Simulation summary

bare, unpassivated NiSi(010) (space group No. 62, Pnma setting, b shortest), surface Ni atom (bonded to 6 Si, and to Ru of the adsorbate; 1.3 Å below the adsorbate-free surface's top heavy atom) beside intact adsorbed Ru(EtCp)2, adsorbate coverage of 0.44 per nm² / r²SCAN on r²SCAN+rVV10 geometries (remark: the thin slab distorts; the surface is metastable, as it has a lower form; partly dissociated, with a bond stretched by over 18%) / Ni Bader charge (ground state): -0.42 e / Bader charge on Ni in the core-hole state, including the charge of the hole: -0.04 e
Ni_i in amorphous Si4O5N2, net charge +2, mean of per-cell minimum-energy sites / DFT (r2SCAN) (remark: a learned potential made the glass) / electrons lost by Ni according to Bader charge analysis: 1.09 e / N↑ − N↓: 2 μB
interstitially incorporated Ni in H-containing amorphous SiOCN (11% H), net charge +2, mean of per-cell minimum-energy sites / DFT (r2SCAN) (remark: the glass is a bond-switching model) / electrons lost by Ni according to Bader charge analysis: 1.17 e / N↑ − N↓: 2 μB
ScAl [Pm-3m], Ni migration by the vacancy mechanism, on Al's site, paired with a vacancy of Al / DFT (r2SCAN) / QTAIM charge of Ni in the ground-state configuration: -1.81 e / Ni magnetic moment in the lowest-energy configuration: 0.53 μB / defect-induced volume change upon relaxation, lowest-energy state: -10.3 Å^3 / d_min(Ni-Sc) in the lowest-energy configuration: 2.73 angstrom / d_min(Ni-Al) in the lowest-energy configuration: 3.14 angstrom